rev-vdW-DF2 predicts that the decomposition of surface-bound SiH3Br to surface-bound SiH3 and bromine adatom on Mo(110) (remark: this method missed its lab check; the path may rise further; it probably has a faster way to split; only an estimate, as no saddle converged) has an ETS − EIS, with the adsorbed reactant as initial state of 0.13 eV and a transition-state energy relative to the gas-phase reactant of -2.42 eV.
r²SCAN gives P on In's site in InAl3As4 in P-43m (an ordered alloy) a number of unpaired electrons (q = +2) of 0.0, a number of unpaired electrons (q = +1) of 1, a number of unpaired electrons (q = 0) of 0.0, a number of unpaired electrons (q = -1) of 1, a P site-projected magnetic moment inside the PAW augmentation sphere, defect charge +1 of 0.10 μ_B and a P site-projected magnetic moment inside the PAW augmentation sphere, defect charge -1 of 0.17 μ_B.
HISS gives the oxygen vacancy near the interface between nitrided SiO2 and the polar faces of 4H-SiC (5.6 Å into the amorphous SiO2 from interface 1, the Si face, (0001), of 4H-SiC against nitrided SiO2, total charge 0, reaction: Si-Si + H2O → Si-OH + H-Si) (remark: one path at one site in one model; may include a change elsewhere in the stack; not checked against measurements) a formation energy of the initial state from the neutral site and gas-phase H2O of -0.11 eV, a transition-state energy relative to the isolated neutral site and gas-phase H2O of 1.05 eV and an EFS − E(site⁰) − E(H2O, gas) of -2.60 eV.
transition-state theory on HSE06-D3(BJ)//r2SCAN+rVV10 with a CCSD(T) cluster correction gives the reaction O-H* + Si2Cl6 → O-SiCl3* + SiHCl3 (first ligand exchange; SiCl3 = trichlorosilyl) on amorphous SiO2 surface with 4.1 OH groups per square nanometer (1.45 nm² cell) (remark: r2SCAN+rVV10 missed its lab check on barriers; a lower path may exist; one patch of a glass that a learned potential made) a decadic logarithm of the rate of passage over the barrier (s⁻¹ per empty site) starting from gas at 1 Torr and 100 °C of -12.8, a decadic logarithm of the rate of passage over the barrier (s⁻¹ per empty site) starting from gas at 1 Torr and 200 °C of -10.2, a decadic logarithm of the rate of passage over the barrier (s⁻¹ per empty site) starting from gas at 1 Torr and 300 °C of -8.5, a decadic logarithm of the rate of passage over the barrier (s⁻¹ per empty site) starting from gas at 1 Torr and 400 °C of -7.2, a decadic logarithm of the unimolecular rate constant (s⁻¹) for reaction of the adsorbed complex at 100 °C of -11.7 and a decadic logarithm of the unimolecular rate constant (s⁻¹) for reaction of the adsorbed complex at 200 °C of -6.8.
r²SCAN predicts that a Ga atom (neighbours O at 1.83, 1.90, 1.90, 1.98 and 2.02 Å; nearest metal Ga at 2.77 Å; 2.55 Å from the defect) at interstitial H (charge +1; as a hydroxyl; nearest metals Ga at 2.5 Å, Ga at 2.6 Å, Ga at 2.6 Å, Zn at 2.7 Å and In at 2.8 Å) in non-crystalline In–Ga–Zn oxide with [In]:[Ga]:[Zn] = 2:3:1 (remark: not checked against measurements; a learned potential made the glass; without the cell's charged background, about 0.2 eV higher per unit of positive charge; with the core hole its sign may differ) has an initial-state Ga 1s core-level shift (CLS) from the mean Ga binding energy in the defect-free film of -0.23 eV and a Ga 1s binding energy shift without final-state effects, relative to the same atom in the absence of the defect of 0.39 eV.
r2SCAN-D4/SMD//B3LYP-D4 predicts that the aqueous cleavage of the Si-N bond of SiF2-NH in the ring SiF2NH(SiH2NH)3 (a cluster model of silicon nitride) by HF (3 further explicit waters, etchant at 1 mol/L, associative path) (remark: this method missed its lab check; ωB97M-V's Si-N barriers are far below those from measured etch rates) has a maximum Gibbs energy rise from the reactants or any minimum to a later transition state at 25 °C of 30.8 kJ mol⁻¹ and a log10 of the pseudo-first-order Eyring rate constant per bond in s⁻¹ at 25 °C and 1 mol/L etchant of 7.4.
HSE predicts that B on Ga's site next to Be on Ga's site in wurtzite GaN in P63mc (net spin 1 μB at charge 0 and 0 μB at charge -1) (remark: the pair isn't bound at some charges) has a trap level Et − Ev (0/-1) of 0.95 eV and a trap depth Ec − Et (0/-1) of 2.27 eV.
r2SCAN+rVV10 gives the reaction Al(PEt3)* + PEt3(g) → Al(PEt3)2* at the added Al atom (originally bonded to 5 F) on α-AlF3(01-12) with one added AlF3 unit (1.92 nm² cell) (remark: not checked against measurements; a state may be metastable) a reaction energy of the ligand uptake step of -1.64 eV.
HSE06 on r2SCAN geometries gives an H atom (neighbours In at 1.87 Å (which has 4 O), In at 1.90 Å (5 O); nearest O at 2.32 and 2.37 Å) at an O vacancy with one H 3.6 Å away (charge -1; as H on metal; the missing O was bonded to 3 In and 1 Ga; the metals nearest to the vacant site are Zn at 1.5 Å, Ga at 1.6 Å, In at 2.5 Å, Zn at 2.8 Å and Zn at 3.5 Å) in non-crystalline In–Ga–Zn oxide with [In]:[Ga]:[Zn] = 3:1:2 (remark: such values missed their lab check, which had only other elements; a learned potential made the glass; it may ionize in a larger cell; metals trap two of the electrons, and in HSE06 such forms are almost never as stable as charge +1) a ²H quadrupole coupling C_Q (eQV_zz/h) of 0.051 MHz and an EFG asymmetry parameter η of 0.45.
GGA-PBEsol gives the band of the S-H stretch of weakly hydrogen-bonded SH2 bonded to Zn (the 2nd highest in wavenumber of 3 such; one mode per cell) at the reacting site before the step S-H* + SiMe3(NMe2) → S-SiMe3* + HNMe2 on one-third dissociated H2S monolayer on zinc-blende ZnS(110) (one molecule per surface Zn, fragments SH and H) (1.2 nm² cell) a harmonic normal-mode frequency of 2211 cm^-1.
rev-vdW-DF2 predicts that the band of the antisymmetric C-H stretch of CH3 bonded to N (the lower in wavenumber of 2 such; 9 modes per cell) at the reacting site after the step O-H* + Hf(NMe2)4 → O-Hf(NMe2)3* + HNMe2 on OH/NH-terminated β-Si3N4(0001) (6.0 OH nm⁻², 6.0 NH nm⁻²) (1.5 nm² cell) (remark: not checked against measurements; the product may have lower forms) has an infrared intensity per cell for polarization perpendicular to the surface of 110 km/mol.
rev-vdW-DF2 predicts that the reaction CH3CH(CH3)OH* → CH3CH(CH3)O* + H* on Co(0001) (remark: this method missed its lab check) has an ETS − EIS, with the adsorbed reactant as initial state of 0.73 eV and a transition-state energy relative to the gas-phase reactant of 0.03 eV.
r2SCAN+rVV10 predicts that zinc blende Zn0.67Mg0.33O with In on 12.5% of the cation sites and compensating vacancies on 6.25% of the cation sites (stress-free, one quasi-random Zn23Mg16In6O48 cell) (remark: not checked against measurements) has an energy relative to the wurtzite phase of 38.2 meV per formula unit.
HSE06 (partly with r2SCAN force constants) + T-matrix and Boltzmann transport predicts that a substitutional Li impurity at the Zn site (Li(Zn)) in rhombohedral indium gallium zinc oxide in R3m, rhombohedral (ordered model, charge -1, no free-carrier scattering, 1e20 defects/cm³) (remark: the same calculation in r2SCAN missed its lab check on dopants that give free carriers; the defect's scattering is probably a little low; the real, disordered material conducts heat much less well) has an average phonon-defect scattering rate at 0.5 THz due to force-constant changes only of 0.0020 ns⁻¹ and an average phonon-defect scattering rate at 1 THz due to force-constant changes only of 0.040 ns⁻¹.
rev-vdW-DF2 gives Nb in place of one Si atom 3.5 Å below the Ni-terminated δ-Ni2Si(100) surface (axes b < a < c) (remark: this method missed its lab check on pure metals; the clean slab may be magnetic; metastable, as a structure with a displaced host atom lies lower) a Nb-for-Si substitution energy vs. solid niobium and silicon of 1.76 eV.
r2SCAN+rVV10 gives the reaction W-O + H2O → W-OH + H-O of one molecule with one W-O bond in glassy WO3 (mean over 3 typical bonds) (remark: barely checked against measurements; a learned potential made the glass; its cells are open ones, with large voids; probably about 0.2 eV too low, to judge by coupled cluster on molecules; the search is unsure in glasses with a metal; at some sites the attacked bond doesn't fully break; at some sites a higher saddle may lie on the way) a transition state energy ETS (referenced to the free gas and pristine glass) of 0.39 eV.
r²SCAN predicts that diffusion of the pair of substitutional Cl and a vacancy on Al sites along the coincidence interface of Al-terminated θ-CuAl2(001) with O-terminated α-quartz SiO2(0001) (matched at 3:5 surface cells, rotated by 15°, SiO2 strained by 3.5% and -0.4%) (remark: this method missed its lab check; an idealized interface) has a segregation energy referenced to the identical defect in bulk CuAl2 (negative values favor segregation) of -3.51 eV.
PBEsol on HSE06 geometries predicts that a substitutional Si impurity at the Hf site complexed with a substitutional La impurity at the Hf site (Si(Hf)–La(Hf)) in HZO in Pc, monoclinic (polar orthorhombic phase, Hf and Zr in alternate (001) planes, charge 0, spin 1/2, about C1 symmetry, nucleus: La with 8 O at 2.32 to 2.91 Å, part of the defect, 4.56 Å from the atom with the most spin) (remark: a lower, rearranged state exists) has a site spin magnetisation (Voronoi-cell integration) of 0.009 electrons.
HSE gives a substitutional Ta impurity at the Hf site complexed with a substitutional C impurity at the O site (Ta(Hf)–C(O)) in monoclinic hafnium oxide in P21/c, monoclinic (charge 0, spin 1/2, on the O site with 4 Hf at a mean 2.20 Å, about C1 symmetry, nucleus: Ta with 6 O at 1.96 to 2.26 Å and 1 C at 2.03 Å, part of the defect, 2.03 Å from the atom with the most spin) (remark: this charge is never the stable one) a site spin magnetisation (Voronoi-cell integration) of -0.009 electrons, an atomic s spin population ρs (PAW sphere) of -0.017 electrons, a d contribution to the site's PAW-sphere spin magnetisation of -0.012 electrons and a f component of the site's PAW-sphere spin magnetisation of 0.005 electrons.
PBEsol on r2SCAN geometries predicts that vacancy-assisted Mn migration in cubic tungsten in Pm-3n, cubic (on W's site, paired with a vacancy of W) has a local magnetic moment on Mn in the most stable configuration of 0 μ_B.
r²SCAN gives In on Ru's site in amorphous Ru37Ta37N26 (mean over sites) (remark: a learned potential made the glass) a q_Bader(In) of 0.16 e, a VB(In) of 16.5 Å³, a μ(In) of 0 μ_B and a nearest-neighbour distance from In of 2.67 angstrom.
r²SCAN gives monoclinic zirconia in P21/c, monoclinic (baddeleyite structure, axes a < b < c, β = 99°, in tension along [010], other stresses relaxed) a lowest vibrational frequency of a small supercell strained 10% in tension (rigid translations removed, imaginary shown as negative) of 3.02 THz.
r2SCAN+rVV10 predicts that a short-circuited Ir(111)/Hf0.5Zr0.5O2(111)/Ir(111) capacitor with the film in the ferroelectric Pca2_1 phase (6 cation planes thick, ordered alloy, fcc Ir strained to fit the film, abrupt single-domain model, polarization counted from cubic fluorite, with 1/2 O removed and 1/2 N added for each outermost cation at its top interface, polarized away from the top interface, at the interface that the polarization points toward) (remark: not checked against measurements) has a distance along the interface normal from the film's last cations to the 1st electrode layer of 2.76 angstrom, a corrugation of the electrode plane nearest the film of 0.17 angstrom, an areal Bader charge density of the nearer half of the electrode of -1.34 e/nm², an average Bader charge per O atom in the film's outermost O layer of -1.24 e and a signed distance from the film's outermost cation plane to its outermost oxygen atom (outward positive) of 0.77 angstrom.
HSE gives vacant O site near the boundary between non-crystalline HfO2 and non-crystalline SiO2 (0.3 Å into the amorphous HfO2 from interface 1) (remark: one site in one model; the glass itself may hold the carrier; this method missed its lab check) a (0/-1) charge transition level above the VBM of amorphous HfO2 of 4.89 eV and a (-1/-2) charge transition level above the VBM of amorphous HfO2 of 5.00 eV.